In experiments on unstrained BP (adamantine, F-43m), the band gap is 2.0 eV (300 K). We ran RS-DDH on zinc-blende BP in F-43m (+3% shear strain between [001] and [110]) and found that its calculated bandgap is 1.69 eV.
We ran HISS on La2PdCuGe2 in No. 187 (+1.6% strain applied along the [1-100] axis) and found that its calculated bandgap is 0.00 eV.
When silver diphosphide in No. 14 (+1% biaxial strain parallel to (100)) is calculated with DSH, the calculated bandgap is 1.28 eV.
We ran HSE06 hybrid DFT on Cs3CuF6 in No. 2 (at p = 6 GPa) and found that its calculated bandgap is 3.89 eV.
We ran r2SCAN meta-GGA on Ga3NAs2 in No. 119 and found that its calculated bandgap is 0.00 eV.
We ran TPSS on Pt3TeS3Se2 in Cm and found that its calculated bandgap is 0.00 eV.
We ran HSE06 hybrid DFT on B5PAs3Sb in No. 160 and found that its calculated bandgap is 1.12 eV.
When radium telluride in No. 225 is calculated with HSE06 hybrid DFT, the calculated bandgap is 2.60 eV.
We ran DFT-LDA on YAgGe in No. 186 and found that its calculated bandgap is 0.00 eV.
When Ti3C in Cmcm is calculated with HSE06 hybrid DFT, the calculated bandgap is 0.00 eV.
When iron carbodiimide in No. 187 is calculated with optPBE-vdW, the calculated bandgap is 0.00 eV.
We ran HSE06 hybrid DFT on ordered In0.6Al0.4P0.4Sb0.6 in No. 160 and found that its calculated bandgap is 0.29 eV.
In experiments on unstrained AuAl2 (Fm-3m), the band gap is 0 eV (a metal, no gap). We ran DFT-LDA on purple gold (AuAl2) (+2.4% biaxial strain parallel to (001)) and found that its calculated bandgap is 0.00 eV.
When W2Ag2CuAl3 in No. 99 is calculated with HSE12s+SOC, the calculated bandgap is 0.00 eV.
We ran LAK on K2Tl3InBr6 in No. 5 (+1% biaxial strain parallel to (001)) and found that its calculated bandgap is 2.84 eV.
We ran DFT (PBEsol) on La2Co3Ge in No. 166 and found that its calculated bandgap is 0.00 eV.
Experimentally, InP (phase not stated) at ambient pressure has a band gap of 1.35 eV (direct, approximate). We ran HSE12s on indium phosphide in No. 194 (at p = 2 GPa) and found that its calculated bandgap is 0.00 eV.
We ran HSE06 hybrid DFT on ZrAuAl in No. 216 and found that its calculated bandgap is 0.87 eV.
We ran HSE12 on Ca4TiSiO8 in No. 65 and found that its calculated bandgap is 4.97 eV.
When MgLu2Al7 in No. 115 is calculated with r²SCAN+D3(BJ)-ATM, the calculated bandgap is 0.00 eV.
We ran rVV10 on GeSc2Te4 in No. 166 and found that its calculated bandgap is 0.72 eV.
When CsNa2BiBr6 in No. 146 (-2.4% biaxial strain parallel to (0001)) is calculated with WC, the calculated bandgap is 3.52 eV.
Experiment gives NiS2 (pyrite, Pa-3) a band gap of 0.3 eV. When nickel disulfide in No. 164 is calculated with HSE06 hybrid DFT, the calculated bandgap is 0.00 eV.
We ran AM05 on LiC2Se2 in C2/m and found that its calculated bandgap is 0.64 eV.